{"compound": "Fe6PdNi5", "space_group": "#65", "system": "(010)-oriented surface, 15.9 Å thin film", "method": "hybrid DFT (HSE06)", "density of states within about 0.2 eV of the Fermi level [states/eV per atom]": 0.308, "spin polarisation near the Fermi level [%]": -28.25, "largest spin moment on one atom [μB]": 3.389}
{"compound": "AuCu14Zn", "space_group": "#38", "system": "neutral carbon interstitial, relative to the pure elements, supercell of 48 atoms", "method": "BEEF-vdW", "remark": "doubtful: it includes the strain energy of another functional's geometry", "defect formation energy [eV]": 3.02}
{"compound": "BaCa3Sb2O", "space_group": "I4mm", "method": "DFT (r2SCAN)", "volume [Å³/atom]": 28.6}
{"compound": "Sc4Ag2CuAl", "space_group": "#166", "system": "(11-20)-oriented surface, 11.8 Å thin film", "method": "r²SCAN+D3(BJ)-ATM", "remark": "doubtful: it includes the strain energy of another functional's geometry", "surface energy [J/m2]": 1.49}
{"compound": "Hf2Ti2C3N", "space_group": "#166", "system": "neutral vacancy on the hafnium sublattice, relative to the pure elements, supercell of 32 atoms", "method": "PET-OMAD-S (machine-learned potential)", "defect formation energy [eV]": 8.55}
{"compound": "NbNi2", "space_group": "#63", "system": "(100)-oriented surface, 7.8 Å thin film", "method": "hybrid DFT (HSE06)", "remark": "doubtful: it includes the strain energy of another functional's geometry", "surface energy [J/m2]": 2.64}
{"compound": "C15 NbCr2", "system": "gallium-on-chromium substitution, 1 of 16 replaced", "method": "MS1", "substitution energy [eV]": -1.08}
{"compound": "SrY3Zn4", "space_group": "#123", "system": "barium-on-strontium substitution, 1 of 4 replaced", "method": "hybrid DFT (HSE06)", "substitution energy [eV]": 0.47}